Simulation summary

At the HSE06 on r2SCAN geometries level, InP [No. 216] (in tension along [111], other stresses relaxed) (remark: the same calculation in r2SCAN missed its lab check) shows an ideal tensile strength (estimated at r2SCAN's peak strain) of 12.6 GPa.
According to RPBE, an ordered alloy formed by replacing 1 out of every 16 Si atoms with Bi in Si [No. 227] (neutral Si15Bi cell of symmetry F-43m, in tension along [111], other stresses relaxed) (remark: not checked against measurements; earlier instabilities weren't tested) has an ideal tensile strength (first peak of the true stress) of 13.1 GPa, an engineering tensile strain at the peak stress of 16.4 % and a change in the ideal tensile strength from the pure host's of -28.5 %.
At the DFT-PBEsol level, Al3Sc [No. 221] (L12 structure, in tension along [110], other stresses relaxed) (remark: the same calculation in r2SCAN missed its lab check) shows an ideal tensile strength (first peak of the true stress) of 10.3 GPa.
According to RPBE, a perfect crystal of fcc Cu (pulled normal to (310) at 0 K with the lateral lattice held and no shear, in its smallest cell, which allows no slip) (remark: not checked against measurements) has an ideal tensile strength (the highest normal stress) of 18.2 GPa.
At the DFT-PBEsol level, Ga2O3 [No. 12] (β-gallia-type structure, axes b < c < a, β = 104°, in tension along [001], other stresses relaxed) (remark: the same calculation in r2SCAN missed its lab check; the functionals may not fail in the same way) shows an ideal tensile strength (first peak of the true stress) of 12.2 GPa.
According to DFT-r2SCAN, ZnO [No. 186] (wurtzite structure, in tension along [10-10], other stresses relaxed) (remark: this method missed its lab check) has an ideal tensile strength (first peak of the true stress) of 17.9 GPa and a ratio of the ideal strength to the Young's modulus of 0.148.
According to RPBE, RuSi [Pm-3m] (in tension along [110], other stresses relaxed) (remark: the same calculation in r2SCAN missed its lab check; in r2SCAN an instability sets in before the peak) has an ideal tensile strength (first peak of the true stress) of 28.7 GPa.
At the DFT-PBEsol level, GaN [P63mc] (wurtzite structure, under a constant hydrostatic pressure of 8 GPa, in tension along [2-1-10], other stresses relaxed, stress and strain counted from the hydrostatic state) (remark: not checked against measurements) shows an ideal tensile strength (first peak of the true stress) of 36.2 GPa and an engineering tensile strain at the peak stress of 21.3 %.
At the DFT-r2SCAN level, an ordered alloy formed by replacing 1 out of every 8 Al atoms with Mn in AlN [No. 186] (wurtzite structure, neutral Al7MnN8 cell of symmetry P3m1, in tension along [0001], other stresses relaxed) (remark: not checked against measurements; earlier instabilities weren't tested) shows an ideal tensile strength (first peak of the true stress) of 39.3 GPa, an engineering tensile strain at the peak stress of 16.2 % and a change in the ideal tensile strength from the pure host's of -8.0 %.
According to HSE06 on r2SCAN geometries, SiO2 [No. 152] (α-quartz structure, in tension along [10-10], other stresses relaxed) (remark: the same calculation in r2SCAN missed its lab check; another distortion may set in much earlier) has an ideal tensile strength (estimated at r2SCAN's peak strain) of 69.8 GPa.
According to DFT-r2SCAN, W [Im-3m] (under a constant hydrostatic pressure of 4 GPa, in tension along [100], other stresses relaxed, stress and strain counted from the hydrostatic state) (remark: not checked against measurements) has an ideal tensile strength (first peak of the true stress) of 33.6 GPa and an engineering tensile strain at the peak stress of 15 %.
According to DFT-PBEsol, the (101)[010] symmetric tilt grain boundary in C11b WSi2 (pulled along its normal at 0 K with the lateral lattice held, 24-site bicrystal 3.2 Å across at its narrowest with boundaries 12 Å apart, 450 eV cutoff) (remark: not checked against measurements; usually a few % past an instability) has an ideal tensile strength (the highest normal stress) of 38.4 GPa.
At the RPBE level, Al [No. 225] (under a constant hydrostatic pressure of 8 GPa, in tension along [100], other stresses relaxed, stress and strain counted from the hydrostatic state) (remark: not checked against measurements; in r2SCAN an instability sets in before the peak) shows an ideal tensile strength (first peak of the true stress) of 19.7 GPa and an engineering tensile strain at the peak stress of 40 %.
According to DFT-PBEsol, the Σ3 (111)[1-10] symmetric tilt grain boundary in bcc Mo (pulled along its normal at 0 K with the lateral lattice held, 30-site bicrystal 4.5 Å across at its narrowest with boundaries 14 Å apart, 450 eV cutoff) (remark: not checked against measurements; usually a few % past an instability) has an ideal tensile strength (the highest normal stress) of 39.5 GPa.
At the RPBE level, Ru [No. 194] (in tension along [10-10], other stresses relaxed) (remark: the same calculation in r2SCAN missed its lab check) shows an ideal tensile strength (first peak of the true stress) of 36.2 GPa.
According to HSE06 on r2SCAN geometries, an ordered alloy formed by replacing 1 out of every 4 As atoms with P in GaAs [No. 216] (neutral Ga4As3P cell of symmetry P-43m, in tension along [111], other stresses relaxed) (remark: not checked against measurements; a rough estimate, from a coarse k-mesh; earlier instabilities weren't tested) has an ideal tensile strength (estimated at r2SCAN's peak strain) of 13.8 GPa.
According to RPBE, Pt2Si [No. 139] (in tension along [110], other stresses relaxed) (remark: the same calculation in r2SCAN missed its lab check) has an ideal tensile strength (first peak of the true stress) of 5.16 GPa.
According to DFT-r2SCAN, Ge [No. 227] (in tension along [100], other stresses relaxed) (remark: this method missed its lab check) has an ideal tensile strength (first peak of the true stress) of 18.1 GPa and a ratio of the ideal strength to the Young's modulus of 0.178.
According to RPBE, CoSi2 [No. 225] (fluorite-type structure, under a constant hydrostatic pressure of 4 GPa, in tension along [111], other stresses relaxed, stress and strain counted from the hydrostatic state) (remark: not checked against measurements; in r2SCAN an instability sets in before the peak) has an ideal tensile strength (first peak of the true stress) of 33.5 GPa and an engineering tensile strain at the peak stress of 30 %.
According to RPBE, Pt [No. 225] (in tension along [110], other stresses relaxed) (remark: the same calculation in r2SCAN missed its lab check; sensitive to the electronic smearing) has an ideal tensile strength (first peak of the true stress) of 1.97 GPa.
According to DFT-r2SCAN, C [Fd-3m] (in tension along [210], other stresses relaxed) (remark: this method missed its lab check; in r2SCAN an instability sets in before the peak) has an ideal tensile strength (first peak of the true stress) of 129.6 GPa and a ratio of the ideal strength to the Young's modulus of 0.112.
At the DFT-r2SCAN level, MoP [No. 187] (WC-type structure, in tension along [2-1-10], other stresses relaxed) (remark: this method missed its lab check) shows an ideal tensile strength (first peak of the true stress) of 25.0 GPa and a ratio of the ideal strength to the Young's modulus of 0.083.
According to RPBE, Ta [Im-3m] (in tension along [221], other stresses relaxed) (remark: the same calculation in r2SCAN missed its lab check; in r2SCAN an instability sets in before the peak) has an ideal tensile strength (first peak of the true stress) of 24.3 GPa.
At the DFT-PBEsol level, GaP [No. 216] (in tension along [111], other stresses relaxed) (remark: the same calculation in r2SCAN missed its lab check) shows an ideal tensile strength (first peak of the true stress) of 16.1 GPa.